Calculated properties

Mg3Cd3S2Se4 in P3m1, Sb substituting for Cd (next to 3 S and 1 Se), 1 in 12
functional: HSE
remark: doubtful
calculated width of the largest electronic gap close to EF: 1.012 eV

Na5NpO6 in C2/m, Cl substituting for O (site 1 of 2), 1 in 18
functional: SevenNet-0 (machine-learned potential)
substitution energy E_sub: 0.30 eV

Ag2Ga2TeSe3 in Fmm2
functional: AM05
formation energy from the elements: -0.33 eV per atom

L11 PtCu, lead substituting for copper, substitution level 1/16
functional: r²SCAN
length of lattice vector a: 2.740 Å
lattice constant c: 12.90 Å
mean dopant-site bond length (CN = 12): 2.808 Å
ΔV_atom/V_atom: 2.662 %

PbCdSn2Se4 in Pmmm
functional: r²SCAN
formation energy from the elements: -0.53 eV per atom

MgY2 in P4/mmm, zirconium substituting for yttrium (13-fold site), substitution level 1/16
functional: optPBE-vdW
near-Fermi-level density of states (DOS, window half-width ≈ 0.4 eV): 1.268 states/eV per atom

BaPdSn in P213
functional: HSE
remark: doubtful: it includes the strain energy of another functional's geometry
formation energy from the elements: -0.85 eV per atom

Cs3Te2Se2 in P-1
functional: HSE
remark: doubtful: it includes the strain energy of another functional's geometry
formation energy from the elements: -0.86 eV per atom